formula & space group & case & method & E$_{vac}$ − E$_F$ [eV] \\
\hline
Hf2SiAs3 & P-4m2 & (001) surface & r2SCAN & 5.38 \\
PdAuBi & P63/mmc & (10-12) surface & r²SCAN+rVV10 & 4.24 \\
Hf2GaN & P63/mmc & (10-11) surface & r2SCAN & 3.89 \\
tetragonal Ru$_2$AlSi$_2$(001) surface & P4/mmm & - & r2SCAN & 4.49 \\